When orthorhombic CsSrCl3 in Pnma is calculated with r2SCAN+rVV10, the E_f is -2.69 eV per atom. We ran r2SCAN on AcOBr in P4/nmm and found that its E_f is -3.31 eV per atom.